With r2SCAN, we obtain for HfTa2Fe3 [P4/mmm] an average net Bader charge per Hf atom of 1.25 e, an average net Bader charge per Ta atom of 0.82 e and an average net Bader charge per Fe atom of -0.96 e.
With r2SCAN, we obtain for ScAg5Zn6 [Immm] a width of the photon-energy range with hyperbolic dispersion of 0.00 eV and an average interband dielectric loss factor ε″ over the 800–2500 nm band of 58.
With r2SCAN, we obtain for Y5Sc4Pt4 [I4/m] a shear modulus of 21.3 GPa, an elastic modulus of 58.9 GPa, a Poisson's ratio (μ) of 0.38, a mass density of 7.71 g/cc, a hydrostatic bulk modulus of 83.7 GPa and a universal anisotropy factor A_U of 0.14.
With r²SCAN+rVV10, we obtain for CsBeMnSe3 [Cmcm] an unscreened plasma frequency of 1.92 eV, an RMS Fermi velocity of 3.07 ×10⁵ m/s, a figure of merit ρ_0λ of 48.9 ×10⁻¹⁶ Ω m², a lowest plasma frequency ω_p of 0.47 eV, a highest plasma frequency ω_p in any direction of 2.50 eV and a product of resistivity and electron mean free path along the most favourable axis of 31.7 ×10⁻¹⁶ Ω m².